HISS predicts that hydrogen interstitial near the interface between orthorhombic HfO₂(100) and amorphous SiO₂ (6.1 Å into orthorhombic HfO₂ from interface 2, bonded to 1 O in charge state +1 and to 2 Hf in charge state -1) (remark: one site in one model; a metastable level in HSE06; the H stays a proton, with its electrons on the stack's own atoms; its depth differs with its charge; the same calculation in HSE06 missed its lab check) has an E(+1/0) − Ev, orthorhombic HfO₂ of 6.40 eV.